DFT results

At the rSCAN level, the CsCl-type BeCo(110) surface (10.9-Å-thick slab) (remark: doubtful: it includes the strain energy of another functional's geometry) shows a surface energy γ of 2.72 J/m^2.
At the DFT-r2SCAN level, a Pb substitutional on Ge (next to 6 Co and 3 Ti) in Ti3Co3Ge2Si (space group P3) (1 in every 6 substituted) shows a density of states within about 0.4 eV of the Fermi energy of 0.656 states/eV per atom.
At the SevenNet-0 (machine-learned potential) level, Al5InSbAs4P (space group Cm) shows a speed of sound (longitudinal, polycrystalline) of 5.006 km s⁻¹, a transverse wave speed c_T in a polycrystalline solid of 2.604 km s⁻¹ and a Debye temperature (elastic) of 297.4 K.
According to DFT-PBEsol, the (11-20) surface of HfTiN2 (space group P-6m2) (6.1 Å film) has a vacuum work function of 3.23 eV.
At the DFT-HSE06 level, a nanosheet of SnSSe (space group P3m1) (thickness of 4 layers) (remark: doubtful) shows an EA of 5.37 eV.
At the DFT-PBEsol level, ordered Al0.5Ga0.5P0.5As0.25Sb0.25 (space group Cm) shows an a-axis lattice constant of 13.33 angstrom, a lattice parameter b of 4.016 angstrom, a cell length c of 6.947 angstrom, a ρ of 4.101 g/cm^3, an average nearest-neighbor distance of 2.409 angstrom and an angle between the a and c axes of the conventional cell of 100.1 deg.
According to DFT-PBEsol, the β-MoNi4(001) surface (7.0-Å-thick slab) has an average nearest-neighbor distance of 2.423 angstrom, a geometric slab thickness excluding atomic radii of 5.157 angstrom and a shortest nearest-neighbor distance of 2.420 angstrom.
At the DFT-PBE level, a neutral Al-on-N antisite (site 1 of 2) in Hf4AlN3 (space group P6_3/mmc) (simulation box of 48 atoms) shows a density of states within about 0.4 eV of the Fermi energy of 0.258 states/eV per atom.